* rhombohedral Ga4Al3NP6 [R3m]: MACE-MPA-0 (machine-learned potential) V/N 19.3 Å^3/atom